Computed values

[r2SCAN+rVV10] W2B(001) on top of Cu2ZnSnS4(100) (remark: this method failed a lab check: work of separation): work of separation W_sep = 3.13 J/m^2